Simulation summary

With r2SCAN meta-GGA, we obtain for interstitial H (charge 0; as H on metal; nearest metals Zn at 1.7 Å, Zn at 1.7 Å, Ga at 2.8 Å, Zn at 2.8 Å and Zn at 3.1 Å) in a-InGaZnO (In:Ga:Zn = 1:3:6) (remark: not checked against measurements; a learned potential made the glass; the structure isn't a minimum in HSE06; this form is never the stable one in HSE06) a standard deviation of the whole ESR pattern from In, Ga and H hyperfine splittings of 11.7 mT, a standard deviation of the whole ESR pattern from In, Ga and H hyperfine splittings (without the nucleus that adds most) of 1.7 mT and a participation ratio of the spin (as a share of a cell of about 150 atoms) of 0.065.

Calculations on an O vacancy (charge +1; the missing O was bonded to 1 In and 3 Zn; nearest metals In at 1.6 Å, Zn at 2.0 Å, Zn at 2.2 Å, Zn at 2.6 Å and Zn at 3.0 Å) in a-InGaZnO (In:Ga:Zn = 5:1:6) with LAK on r2SCAN geometries (remark: not checked against measurements; a learned potential made the glass; this form is never the stable one in HSE06) yield a standard deviation of the whole ESR pattern from In, Ga and H hyperfine splittings of 289.2 mT, a standard deviation of the whole ESR pattern from In, Ga and H hyperfine splittings (without the nucleus that adds most) of 6.1 mT and a participation ratio of the spin (as a share of a cell of about 160 atoms) of 0.055.

Calculations on interstitial H (charge 0; as H on metal; nearest metals Ga at 2.2 Å, Ga at 2.9 Å, In at 3.1 Å, Ga at 3.3 Å and Ga at 3.3 Å) in amorphous In-Ga-O with In:Ga = 1:5 with LAK on r2SCAN geometries (remark: not checked against measurements; a learned potential made the glass; the structure isn't a minimum in HSE06; this form is never the stable one in HSE06) yield a standard deviation of the whole ESR pattern from In, Ga and H hyperfine splittings of 24.5 mT, a standard deviation of the whole ESR pattern from In, Ga and H hyperfine splittings (without the nucleus that adds most) of 6.3 mT and a participation ratio of the spin (as a share of a cell of about 180 atoms) of 0.015.

With r2SCAN meta-GGA, we obtain for interstitial H (charge 0; as H on metal; nearest metals Zn at 1.6 Å, Zn at 1.7 Å, Zn at 2.6 Å, Zn at 2.7 Å and Ga at 3.3 Å) in amorphous Ga-Zn-O with Ga:Zn = 1:5 (remark: not checked against measurements; a learned potential made the glass; the structure isn't a minimum in HSE06; this form is never the stable one in HSE06) a standard deviation of the whole ESR pattern from In, Ga and H hyperfine splittings of 5.9 mT, a standard deviation of the whole ESR pattern from In, Ga and H hyperfine splittings (without the nucleus that adds most) of 1.1 mT and a participation ratio of the spin (as a share of a cell of about 150 atoms) of 0.115.

Calculations on an O vacancy (charge +1) in amorphous In-Ga-O with In:Ga = 1:1 with r2SCAN meta-GGA (remark: not checked against measurements; a learned potential made the glass; such forms are almost never the stable ones; some sites may ionize in a larger cell; some sites aren't minima in HSE06) yield a standard deviation of the whole ESR pattern from In, Ga and H hyperfine splittings (mean over 26 sites) of 224.9 mT, a standard deviation of the whole ESR pattern from In, Ga and H hyperfine splittings (lowest of 26 sites) of 48.5 mT, a standard deviation of the whole ESR pattern from In, Ga and H hyperfine splittings (highest of 26 sites) of 784.3 mT and a scatter (1σ) of the standard deviation of the whole ESR pattern from In, Ga and H hyperfine splittings (over 26 sites) of 197.4 mT.

Calculations on an O vacancy holding one H (charge 0; as H on metal; the missing O was bonded to 1 Ga and 2 Zn; nearest metals Ga at 1.7 Å, Zn at 2.1 Å, In at 2.6 Å, Zn at 3.0 Å and Zn at 3.4 Å) in amorphous InGaZnO4 (a-InGaZnO4) with HSE06 on r2SCAN geometries (remark: not checked against measurements; a learned potential made the glass; this form is never the stable one in HSE06) yield a standard deviation of the whole ESR pattern from In, Ga and H hyperfine splittings of 818.8 mT, a standard deviation of the whole ESR pattern from In, Ga and H hyperfine splittings (without the nucleus that adds most) of 14.5 mT and a participation ratio of the spin (as a share of a cell of about 170 atoms) of 0.022.

With r2SCAN meta-GGA, we obtain for an O vacancy (charge +1; the missing O was bonded to 1 In, 2 Ga and 1 Zn; nearest metals Ga at 1.8 Å, Ga at 1.9 Å, In at 2.2 Å, Zn at 2.2 Å and In at 3.7 Å) in a-InGaZnO (In:Ga:Zn = 2:1:1) (remark: not checked against measurements; a learned potential made the glass; this form is never the stable one in HSE06) a standard deviation of the whole ESR pattern from In, Ga and H hyperfine splittings of 79.9 mT, a standard deviation of the whole ESR pattern from In, Ga and H hyperfine splittings (without the nucleus that adds most) of 32.5 mT and a participation ratio of the spin (as a share of a cell of about 170 atoms) of 0.092.

Calculations on an O vacancy (charge +1; the missing O was bonded to 1 In, 1 Ga and 1 Zn; nearest metals Zn at 1.7 Å, Ga at 1.9 Å, In at 2.6 Å, Ga at 3.0 Å and Ga at 3.0 Å) in a-InGaZnO (In:Ga:Zn = 1:3:2) with LAK on r2SCAN geometries (remark: not checked against measurements; a learned potential made the glass; this form is never the stable one in HSE06) yield a standard deviation of the whole ESR pattern from In, Ga and H hyperfine splittings of 70.0 mT, a standard deviation of the whole ESR pattern from In, Ga and H hyperfine splittings (without the nucleus that adds most) of 8.9 mT and a participation ratio of the spin (as a share of a cell of about 170 atoms) of 0.045.

Calculations on interstitial H (charge 0; as H on metal; nearest metals Zn at 1.8 Å, Ga at 2.6 Å, Zn at 2.8 Å, In at 2.8 Å and In at 3.1 Å) in a-InGaZnO (In:Ga:Zn = 4:2:3) with LAK on r2SCAN geometries (remark: not checked against measurements; a learned potential made the glass; the structure isn't a minimum in HSE06; this form is never the stable one in HSE06) yield a standard deviation of the whole ESR pattern from In, Ga and H hyperfine splittings of 20.5 mT, a standard deviation of the whole ESR pattern from In, Ga and H hyperfine splittings (without the nucleus that adds most) of 9.9 mT and a participation ratio of the spin (as a share of a cell of about 170 atoms) of 0.031.

With HSE06 on r2SCAN geometries, we obtain for an O vacancy (charge +1; the missing O was bonded to 3 Ga; nearest metals Ga at 1.8 Å, Ga at 1.9 Å, Ga at 2.9 Å, Zn at 3.7 Å and Ga at 3.7 Å) in amorphous Ga-Zn-O with Ga:Zn = 5:1 (remark: not checked against measurements; a learned potential made the glass; this form is never the stable one in HSE06) a standard deviation of the whole ESR pattern from In, Ga and H hyperfine splittings of 127.0 mT, a standard deviation of the whole ESR pattern from In, Ga and H hyperfine splittings (without the nucleus that adds most) of 12.0 mT and a participation ratio of the spin (as a share of a cell of about 170 atoms) of 0.024.

Calculations on an O vacancy (charge +1; the missing O was bonded to 2 In and 1 Zn; nearest metals Zn at 1.8 Å, In at 2.2 Å, In at 2.3 Å, Zn at 3.2 Å and Zn at 3.3 Å) in amorphous In-Zn-O with In:Zn = 1:3 with LAK on r2SCAN geometries (remark: not checked against measurements; a learned potential made the glass; it may ionize in a larger cell; this form is never the stable one in HSE06) yield a standard deviation of the whole ESR pattern from In, Ga and H hyperfine splittings of 380.1 mT, a standard deviation of the whole ESR pattern from In, Ga and H hyperfine splittings (without the nucleus that adds most) of 22.0 mT and a participation ratio of the spin (as a share of a cell of about 150 atoms) of 0.053.

Calculations on an O vacancy (charge +1; the missing O was bonded to 4 Zn; nearest metals Zn at 1.7 Å, Zn at 1.7 Å, Zn at 2.2 Å, Zn at 3.2 Å and Zn at 3.3 Å) in amorphous Ga-Zn-O with Ga:Zn = 1:2 with r2SCAN meta-GGA (remark: not checked against measurements; a learned potential made the glass; the structure isn't a minimum in HSE06; this form is never the stable one in HSE06) yield a standard deviation of the whole ESR pattern from In, Ga and H hyperfine splittings of 2.1 mT, a standard deviation of the whole ESR pattern from In, Ga and H hyperfine splittings (without the nucleus that adds most) of 0.9 mT and a participation ratio of the spin (as a share of a cell of about 160 atoms) of 0.053.

With HSE06 on r2SCAN geometries, we obtain for an O vacancy (charge +1; the missing O was bonded to 3 In and 1 Ga; nearest metals Ga at 1.7 Å, In at 2.2 Å, In at 2.5 Å, In at 2.9 Å and In at 3.4 Å) in a-InGaZnO (In:Ga:Zn = 3:1:1) (remark: not checked against measurements; a learned potential made the glass; this form is never the stable one in HSE06) a standard deviation of the whole ESR pattern from In, Ga and H hyperfine splittings of 211.2 mT, a standard deviation of the whole ESR pattern from In, Ga and H hyperfine splittings (without the nucleus that adds most) of 32.0 mT and a participation ratio of the spin (as a share of a cell of about 170 atoms) of 0.049.

With r2SCAN meta-GGA, we obtain for interstitial H (charge 0; as H on metal; nearest metals Zn at 1.9 Å, In at 2.0 Å, Ga at 2.6 Å, In at 2.9 Å and Zn at 3.0 Å) in a-InGaZnO (In:Ga:Zn = 3:1:2) (remark: not checked against measurements; a learned potential made the glass; the structure isn't a minimum in HSE06; this form is never the stable one in HSE06) a standard deviation of the whole ESR pattern from In, Ga and H hyperfine splittings of 28.2 mT, a standard deviation of the whole ESR pattern from In, Ga and H hyperfine splittings (without the nucleus that adds most) of 13.9 mT and a participation ratio of the spin (as a share of a cell of about 170 atoms) of 0.064.

Calculations on an O vacancy (charge +1; the missing O was bonded to 2 Ga and 1 Zn; nearest metals Zn at 1.9 Å, Ga at 2.1 Å, Ga at 2.3 Å, Ga at 3.2 Å and Zn at 3.2 Å) in amorphous Ga-Zn-O with Ga:Zn = 1:1 with HSE06 on r2SCAN geometries (remark: not checked against measurements; a learned potential made the glass; it may ionize in a larger cell; this form is never the stable one in HSE06) yield a standard deviation of the whole ESR pattern from In, Ga and H hyperfine splittings of 6.7 mT, a standard deviation of the whole ESR pattern from In, Ga and H hyperfine splittings (without the nucleus that adds most) of 5.6 mT and a participation ratio of the spin (as a share of a cell of about 160 atoms) of 0.048.

With HSE06 on r2SCAN geometries, we obtain for an O vacancy (charge +1; the missing O was bonded to 1 In, 1 Ga and 2 Zn; nearest metals Ga at 1.9 Å, Zn at 1.9 Å, In at 2.1 Å, Zn at 2.4 Å and In at 3.3 Å) in a-InGaZnO (In:Ga:Zn = 1:1:2) (remark: not checked against measurements; a learned potential made the glass; it may ionize in a larger cell; this form is never the stable one in HSE06) a standard deviation of the whole ESR pattern from In, Ga and H hyperfine splittings of 46.9 mT, a standard deviation of the whole ESR pattern from In, Ga and H hyperfine splittings (without the nucleus that adds most) of 23.4 mT and a participation ratio of the spin (as a share of a cell of about 160 atoms) of 0.057.

With LAK on r2SCAN geometries, we obtain for an O vacancy (charge +1; the missing O was bonded to 4 In; nearest metals In at 1.9 Å, In at 2.1 Å, In at 2.4 Å, In at 2.9 Å and In at 3.7 Å) in amorphous In-Zn-O with In:Zn = 5:1 (remark: not checked against measurements; a learned potential made the glass; it may ionize in a larger cell; this form is never the stable one in HSE06) a standard deviation of the whole ESR pattern from In, Ga and H hyperfine splittings of 323.9 mT, a standard deviation of the whole ESR pattern from In, Ga and H hyperfine splittings (without the nucleus that adds most) of 48.0 mT and a participation ratio of the spin (as a share of a cell of about 170 atoms) of 0.053.

Calculations on an O vacancy (charge +1) in amorphous In-Ga-O with In:Ga = 3:1 with r2SCAN meta-GGA (remark: not checked against measurements; a learned potential made the glass; such forms are almost never the stable ones; most sites may ionize in a larger cell) yield a standard deviation of the whole ESR pattern from In, Ga and H hyperfine splittings (mean over 15 sites) of 157.3 mT, a standard deviation of the whole ESR pattern from In, Ga and H hyperfine splittings (lowest of 15 sites) of 61.4 mT, a standard deviation of the whole ESR pattern from In, Ga and H hyperfine splittings (highest of 15 sites) of 547.3 mT and a scatter (1σ) of the standard deviation of the whole ESR pattern from In, Ga and H hyperfine splittings (over 15 sites) of 128.9 mT.

With HSE06 on r2SCAN geometries, we obtain for an O vacancy (charge +1; the missing O was bonded to 2 Ga; nearest metals Ga at 1.7 Å, Ga at 1.9 Å, Ga at 3.0 Å, Ga at 3.5 Å and Ga at 3.6 Å) in amorphous Ga2O3 (a-Ga2O3) (remark: not checked against measurements; a learned potential made the glass; this form is never the stable one in HSE06) a standard deviation of the whole ESR pattern from In, Ga and H hyperfine splittings of 119.8 mT, a standard deviation of the whole ESR pattern from In, Ga and H hyperfine splittings (without the nucleus that adds most) of 5.3 mT and a participation ratio of the spin (as a share of a cell of about 180 atoms) of 0.023.

With r2SCAN meta-GGA, we obtain for an O vacancy (charge +1; the missing O was bonded to 2 Ga and 1 Zn; nearest metals Ga at 1.7 Å, Ga at 1.8 Å, Zn at 2.2 Å, Zn at 3.0 Å and Ga at 3.0 Å) in amorphous Ga-Zn-O with Ga:Zn = 2:1 (remark: not checked against measurements; a learned potential made the glass; this form is never the stable one in HSE06) a standard deviation of the whole ESR pattern from In, Ga and H hyperfine splittings of 61.7 mT, a standard deviation of the whole ESR pattern from In, Ga and H hyperfine splittings (without the nucleus that adds most) of 17.3 mT and a participation ratio of the spin (as a share of a cell of about 170 atoms) of 0.048.

Calculations on interstitial H (charge 0; as H on metal; nearest metals Zn at 1.7 Å, In at 2.0 Å, Zn at 2.8 Å, Zn at 2.9 Å and Zn at 3.0 Å) in a-InGaZnO (In:Ga:Zn = 2:1:3) with HSE06 on r2SCAN geometries (remark: not checked against measurements; a learned potential made the glass; the structure isn't a minimum in HSE06; this form is never the stable one in HSE06) yield a standard deviation of the whole ESR pattern from In, Ga and H hyperfine splittings of 22.7 mT, a standard deviation of the whole ESR pattern from In, Ga and H hyperfine splittings (without the nucleus that adds most) of 15.0 mT and a participation ratio of the spin (as a share of a cell of about 160 atoms) of 0.047.

Calculations on an O vacancy (charge +1; the missing O was bonded to 4 In; nearest metals In at 2.2 Å, In at 2.3 Å, In at 2.3 Å, Ga at 3.3 Å and Ga at 3.6 Å) in amorphous In-Ga-O with In:Ga = 1:2 with LAK on r2SCAN geometries (remark: not checked against measurements; a learned potential made the glass; it may ionize in a larger cell; this form is never the stable one in HSE06) yield a standard deviation of the whole ESR pattern from In, Ga and H hyperfine splittings of 277.5 mT, a standard deviation of the whole ESR pattern from In, Ga and H hyperfine splittings (without the nucleus that adds most) of 124.1 mT and a participation ratio of the spin (as a share of a cell of about 180 atoms) of 0.067.

Calculations on an O vacancy holding one H (charge 0; as H on metal; the missing O was bonded to 2 In, 1 Ga and 1 Zn; nearest metals Zn at 2.0 Å, In at 2.3 Å, In at 2.3 Å, Ga at 2.3 Å and Ga at 3.3 Å) in amorphous In-Ga-Zn oxide (In:Ga:Zn = 4:1:1) with HSE06 on r2SCAN geometries (remark: not checked against measurements; a learned potential made the glass; it may ionize in a larger cell; this form is never the stable one in HSE06) yield a standard deviation of the whole ESR pattern from In, Ga and H hyperfine splittings of 124.8 mT, a standard deviation of the whole ESR pattern from In, Ga and H hyperfine splittings (without the nucleus that adds most) of 45.9 mT and a participation ratio of the spin (as a share of a cell of about 170 atoms) of 0.055.

Calculations on an O vacancy (charge +1; the missing O was bonded to 1 In and 2 Ga; nearest metals Ga at 1.7 Å, Ga at 1.9 Å, In at 2.6 Å, Ga at 3.1 Å and Zn at 3.4 Å) in a-InGaZnO (In:Ga:Zn = 2:1:2) with HSE06 on r2SCAN geometries (remark: not checked against measurements; a learned potential made the glass; this form is never the stable one in HSE06) yield a standard deviation of the whole ESR pattern from In, Ga and H hyperfine splittings of 56.9 mT, a standard deviation of the whole ESR pattern from In, Ga and H hyperfine splittings (without the nucleus that adds most) of 34.9 mT and a participation ratio of the spin (as a share of a cell of about 160 atoms) of 0.048.